hexagonal GaN, F at the N position neighboring the Ga vacancy (FN–VGa), charge state +1, Cs symmetry
functional: RPBE at r2SCAN's lattice
remark: the ground state's spin is unsure
⟨d(F–Ga)⟩ over 3 Ga neighbors of the defect F: 2.102 Å